Computed values

LiV2F6 (P-31c) by HSE06 => E_g (HSE06) 0.73 eV
HgC2H6 (P2_1/c, No. 14) by r²SCAN+D4 => V/N 11 Å^3/atom
CaAuAl3 (I4mm) by r2SCAN => V/N 20 Å^3/atom
Ni5CuSiAs2 (Amm2, No. 38) by r2SCAN => K_0 173 GPa
LiBaAlF6 (P-31c, No. 163) by DD-r²SCANH with spin-orbit coupling => lowest direct band-to-band transition energy minus band gap in DD-r2SCANH 0.00 eV
KCu2F7 (I4/mmm) by r2SCAN => heat of formation -1.8 eV per atom
LuScPd (Pnma, No. 62) by r2SCAN => V/N 22 Å^3/atom
EuCr2Si2 (I4/mmm, No. 139) by r2SCAN => K_0 80 GPa
Nb4FeSi (P4/mcc, No. 124) by r2SCAN => net magnetization 0.0 μB per atom
Ti4FeCd (P4/mmm, No. 123) by r2SCAN => modulus of elasticity in shear 61 GPa, elastic modulus (E) 157 GPa
TiCoGa (P-62m) by PBE => modulus of elasticity in shear 65.3 GPa, elastic modulus (E) 172 GPa
RuSb (Pnma, No. 62) by r2SCAN => theoretical density 10.00 g cm⁻³, E_hull (compound itself excluded from the hull) 65 meV atom⁻¹, E_coh per atom 4.57 eV per atom, density of states at the Fermi level 0.94 per eV per atom